First-principles data

- skippenite (Bi2Se2Te) (#166), S_Se, 1 out of 14: PET-MAD-S 1.6 (machine-learned potential) (remark: doubtful: it includes the strain energy of another functional's geometry) ΔE_sub 0.08 eV
- gamma-TiAl (P4/mmm), Cr substituting for Al, 1 in 16: DFT (r2SCAN) ΔE_sub 1.50 eV
- tetragonal Sr2ScIr4Ge3 (#115), In_Ge (4-fold site), 1 out of 12: DFT (PBEsol) ΔE_sub 0.03 eV
- Li2Ti3O7 (P21/m), Nb substituting for Ti (site 3 of 3), 1 in 12: PET-OMat-S (machine-learned potential) ΔE_sub 1.64 eV
- α-Sn (Fd-3m), Pt substituting for Sn, 1 in 32: DFT (PBEsol) (remark: doubtful) ΔE_sub 0.46 eV
- rock-salt GaN (Fm-3m), Sc substituting for Ga, 1 in 16: PET-OMat-S (machine-learned potential) ΔE_sub -3.57 eV
- monoclinic BaSiP2O8 (#12), As_P, 1 out of 8: hybrid DFT (HSE06) (remark: doubtful: two programs disagree under PBEsol) ΔE_sub 4.26 eV
- trigonal TaNbMoP3 (#156), W_Ta, 1 out of 4: DFT (PBEsol) ΔE_sub 0.89 eV
- La4Zn3Si5 (P-6m2), Hg substituting for Zn (site 2 of 2), 1 in 9: hybrid DFT (HSE06) ΔE_sub 0.30 eV
- antifluorite magnesium germanide, Sb_Mg, 1 out of 32: r²SCAN+SOC ΔE_sub 2.47 eV
- tetragonal GeS2 (germanium disulfide) (#137), Mg_Ge, 1 out of 8: HSE06+D3(BJ) (remark: doubtful: it includes the strain energy of another functional's geometry) ΔE_sub 1.08 eV
- trigonal NbWCo4 (#164), Ti_Nb, 1 out of 6: DFT (PBEsol) ΔE_sub -0.31 eV
- TiW (I4/mmm), Hf substituting for Ti (14-fold site), 1 in 16: WC (remark: doubtful: it includes the strain energy of another functional's geometry) ΔE_sub 0.39 eV
- rhombohedral Ba2LaTaO6 (#148), Sb_Ta, 1 out of 4: DFT (PBEsol) (remark: doubtful: two programs disagree under PBEsol) ΔE_sub 4.80 eV
- RhSnS (P-1), Te substituting for S, 1 in 12: r²SCAN+rVV10 ΔE_sub 0.94 eV
- LaNiAl (P21/c), Si substituting for Al, 1 in 8: DFT-LDA (remark: doubtful: it includes the strain energy of another functional's geometry) ΔE_sub -0.71 eV
- CaSO4 (I41/a), Sr substituting for Ca, 1 in 8: hybrid DFT (HSE06) (remark: doubtful: it includes the strain energy of another functional's geometry) ΔE_sub -0.16 eV
- orthorhombic V4AlC2 (#63), B_C, 1 out of 12: DFT (r2SCAN) ΔE_sub 0.66 eV
- cubic MnFeAs (#216), Mg_Mn, 1 out of 8: DFT (PBEsol) (remark: doubtful) ΔE_sub -0.11 eV
- tetragonal CsCl2 (#139), Ba_Cs, 1 out of 10: BEEF-vdW (remark: doubtful: it includes the strain energy of another functional's geometry) ΔE_sub -2.74 eV
- Ruddlesden-Popper barium orthostannate, Li_Sn, 1 out of 5: optB86b-vdW (remark: doubtful: it includes the strain energy of another functional's geometry) ΔE_sub 5.10 eV
- trigonal AgAlS2 (silver aluminum sulfide) (#156), Co_Ag, 1 out of 9: DFT (PBEsol) ΔE_sub 1.35 eV
- CdC2O4 (P21/c), P substituting for C, 1 in 8: DFT (PBEsol) (remark: doubtful: two programs disagree under PBEsol) ΔE_sub -0.11 eV
- wolframite-type scandium tantalate (#13), Y_Sc, 1 out of 4: MS1 (remark: doubtful: it includes the strain energy of another functional's geometry) ΔE_sub -0.19 eV
- rhombohedral CaMgSc4O8 (#160), Cd_Sc (4-fold site), 1 out of 16: optB88-vdW (remark: doubtful: it includes the strain energy of another functional's geometry) ΔE_sub 7.63 eV
- orthorhombic Ti5Pt3 (#65), Pd_Pt (next to 4 Pt and 8 Ti), 1 out of 12: DFT (r2SCAN) ΔE_sub 0.86 eV
- ferroelectric RbH2PO4 (Fdd2), F substituting for O (next to 1 H and 1 P), 1 in 16: hybrid DFT (HSE06) (remark: doubtful: it includes the strain energy of another functional's geometry) ΔE_sub 3.30 eV
- tetragonal Nb3B2 (#127), Br_B, 1 out of 12: BLYP (remark: doubtful: it includes the strain energy of another functional's geometry) ΔE_sub 4.66 eV
- cubic Cr6AlP (#200), Cu_Cr, 1 out of 24: DFT (PBEsol) ΔE_sub 1.73 eV
- triclinic Cd6S4SeTe (#1), Al_Cd (next to 2 S, 1 Se and 1 Te), 1 out of 12: DFT (r2SCAN) ΔE_sub 0.40 eV
- triclinic Pd5Au4Ag2 (#2), Li_Ag, 1 out of 6: DFT (PBEsol) ΔE_sub -0.96 eV
- tetragonal Cu2PSe4 (#121), I_Se, 1 out of 20: DFT (PBEsol) ΔE_sub 0.00 eV